{"formula": "cubic Sc2O3", "sg": "Ia-3", "case": "vacancy of Sc, charge -3, on the Sc site with 6 O at 2.12 Å, atom: Sc with 6 O at 1.99 to 2.23 Å, 3.2 Å from the defect", "xc": "PBEsol ΔSCF on r²SCAN geometries", "remark": "such values missed their lab check, which had only other elements", "Sc 2p XPS chemical shift vs. the equivalent site in the defect-free crystal [eV]": -0.94, "Sc 2p binding energy minus its site-averaged value in the defect-free lattice [eV]": -0.97}
{"formula": "clean (110) facet of W", "case": "reaction HfCp(OMe)3 → Hf(C5H5)(OMe)2* + OMe* (HfCp(OMe)3 = (cyclopentadienyl)trimethoxohafnium) at a full inhibitor layer of acetic acid (bound by AcOH → C2H3O2* + ½ H2; 7.4 per nm²), less one molecule per cell,, 1.48 nm² surface unit cell, gas-phase pressure of 10 Pa", "xc": "transition-state theory on rev-vdW-DF2//r²SCAN+rVV10", "remark": "not checked against measurements; from a constrained structure, not a true saddle; the inhibitors move aside, over an unknown barrier; with estimated vibrations", "common logarithm of the forward reaction rate coefficient (per second, from the adsorbed state) at 250 °C": -26.6}